Computed values

[binary-encounter-Bethe (BEB) theory on G0W0 levels//ωB97X-D3(BJ)] gaseous Ga(iPr), name: isopropylgallium (remark: this method missed its lab check): peak total electron-impact ionisation cross-section = 12.9 Å²
[r2SCAN on HSE06 geometries] bixbyite In2O3 (space group Ia-3), N on O's site next to Zn on In's site, charge -1, spin 1/2, on the In site with 6 O at a mean 2.19 Å, about C1 symmetry, nucleus: O with 4 In at 2.17 to 2.20 Å, 2.8 Å from the atom with the most spin: CQ(¹⁷O) = 0.98 MHz, Voronoi atomic spin population ρ = 0.032 electrons
[r2SCAN+rVV10] O3 adsorbed on bare amorphous HfO2, coverage 0.84 per nm², intact (remark: one small patch, and a learned potential made the glass): d_min(O_ads-Hf_surf) = 2.03 Å, shortest bond from adsorbed O to substrate O = 1.69 Å, largest change in O–O bond distance upon adsorption = 0.221 Å
[ωB97M-V/C-PCM//B3LYP-D4] the aqueous cleavage of the Si-Ge bond of Si(GeH3)2(OH)-GeH3 (a cluster model of SiGe) by OH⁻ with N(CH3)4⁺, 3 further explicit waters, etchant at 1 mol/L, its parts already together, associative path (remark: this method missed its lab check; ωB97M-V's barriers for Ge and SiGe are far above those from measured etch rates): activation free energy at 25 °C (largest rise from the reactants or any earlier minimum) = 44.5 kJ mol⁻¹, decadic logarithm of the Eyring–Polanyi rate per bond in s⁻¹ at 25 °C with the pre-formed etchant complex at 1 mol dm⁻³ = 5.0